We ran r2SCAN ΔSCF on r2SCAN+rVV10 geometries on a C atom (in C5CrO5; bonded to O and Cr, and to 3 Ru of the surface; one of 2 alike) of reacted Cr(CO)6 (split into C5CrO5 (on Ru) and CO (on Ru)) on Ru(0001) surface with a 1/4 ML p(2×2) oxygen adlayer in hcp hollow sites (coverage 0.99 per nm²) (remark: not checked against measurements; other products may be lower) and found that its C 1s core-electron binding energy shift (ΔCEBE) from the C with bonded neighbours O and Cr in Cr(CO)₆ vapour, once the pre-adsorption work function is added to the surface value is -3.05 eV, its initial-state part of the C 1s shift (relative to C bonded to O and Cr in gaseous Cr(CO)6, after adding the adsorbate-free surface's work function) is 0.18 eV and its final-state (screening) part of the C 1s shift (relative to C bonded to O and Cr in gaseous Cr(CO)6, after adding the adsorbate-free surface's work function) is -3.23 eV.
We ran HSE06 ΔSCF on r2SCAN+rVV10 geometries on a C atom (in a molecule with no bond to the surface; bonded to 3 H and O) of intact adsorbed Hf(MeCp)2Me(OMe) on a-SiO₂ (4.1 Si-CH₃/nm²) (coverage 0.69 per nm²) (remark: not checked against measurements; one small patch, and a learned potential made the glass) and found that its core-level C 1s binding-energy shift (relative to C bonded to 3 H and O in gaseous Hf(MeCp)2Me(OMe)) is -0.81 eV.
When Ga_Si in 4H-silicon carbide (4H polytype, charge -1, on the Si site with 4 C at 1.89 to 1.90 Å, atom: C with 3 Si at 1.84 to 1.85 Å and 1 Ga at 2.00 Å, 2.0 Å from the defect) is calculated with PBEsol ΔSCF on r2SCAN geometries (remark: such values missed their lab check), the ΔEB(C 1s) relative to the same site in the perfect lattice is -0.88 eV and the C 1s BE shift referenced to the mean over C sites in the pristine host is -0.85 eV.
When a C atom (bonded to H, 2 C and Ru, and to Mo of the surface; C-C 1.42 to 1.51 Å, C-Ru 2.23 Å, C-surface Mo 2.19 Å) of intact adsorbed (benzene)(1,3-cyclohexadiene)ruthenium on Mo(110) (clean surface) (coverage 0.89 per nm²) is calculated with r2SCAN ΔSCF on r2SCAN+rVV10 geometries (remark: not checked against measurements; partly dissociated, with a bond stretched by over 18%), the core-level C 1s binding-energy shift (relative to C bonded to H, 2 C and Ru in gaseous Ru(C6H6)(chd), 1.42, 1.43 and 2.13 Å from its heavy neighbours, after adding the adsorbate-free surface's work function) is -0.24 eV, the initial-state part of the C 1s shift (relative to C bonded to H, 2 C and Ru in gaseous Ru(C6H6)(chd), 1.42, 1.43 and 2.13 Å from its heavy neighbours, after adding the adsorbate-free surface's work function) is 2.35 eV and the final-state (screening) part of the C 1s shift (relative to C bonded to H, 2 C and Ru in gaseous Ru(C6H6)(chd), 1.42, 1.43 and 2.13 Å from its heavy neighbours, after adding the adsorbate-free surface's work function) is -2.59 eV.
We ran r2SCAN ΔSCF on r2SCAN+rVV10 geometries on a C atom (in CO; bonded to O, and to Ge of the surface) of reacted Mo(CO)6 (split into C5MoO5 (on Ge) and CO (on Ge)) on p(2×2) asymmetric-dimer reconstruction of clean Ge(100) (coverage 0.78 per nm²) (remark: not checked against measurements; other products may be lower; less sure, as electrons probably drifted into a level that the hole pulls down) and found that its core-level C 1s binding-energy shift (relative to C bonded to O and Mo in gaseous hexacarbonylmolybdenum) is -1.87 eV and its final-state (screening) part of the C 1s shift (relative to C bonded to O and Mo in gaseous hexacarbonylmolybdenum) is -2.94 eV.
When a C atom (in C6H15NSi; bonded to H, N and 2 C; one of 2 alike) of reacted SiH3(NiPr2) (split into C6H16NSi (on W) and H (on W)) on W(110) (clean surface) (coverage 0.88 per nm²) is calculated with RPBE ΔSCF on r2SCAN+rVV10 geometries (remark: not checked against measurements; other products may be lower), the core-level C 1s binding-energy shift (relative to C bonded to H, N and 2 C in gaseous SiH3(NiPr2), after adding the adsorbate-free surface's work function) is -0.89 eV.
When a C atom (in C2H7InNO; bonded to 3 H and N; one of 2 alike) of the adsorbed product of the step O-In(NMe2)2* + H2O → O-In(NMe2)(OH)* + HNMe2 (earlier: In(NMe2)3 monomer binds at O-H and loses NMe2 as HNMe2) on amorphous InGaZnO₄ bearing 6.9 OH groups per square nanometer (coverage 0.86 per nm²) is calculated with PBEsol ΔSCF on r2SCAN+rVV10 geometries (remark: not checked against measurements; one small patch, and a learned potential made the glass; the surface is metastable, as it has a lower form; the product may have lower forms), the core-level C 1s binding-energy shift (relative to C bonded to 3 H and N in gaseous In(NMe2)3) is -0.26 eV.
When a C atom (in C12H31N4W; bonded to 3 H and N; 0.9 Å above the adsorbate-free surface's top heavy atom) of reacted W(NtBu)2(NMe2)2 (turned into C12H31N4W (with H from the slab, on O)) on amorphous Al₂O₃ bearing 7.2 OH groups per square nanometer (coverage 0.45 per nm²) is calculated with HSE06 ΔSCF on r2SCAN+rVV10 geometries (remark: not checked against measurements; one small patch, and a learned potential made the glass; the surface is metastable, as it has a lower form; other products may be lower), the core-level C 1s binding-energy shift (relative to C bonded to 3 H and N in gaseous W(NtBu)2(NMe2)2) is 0.70 eV.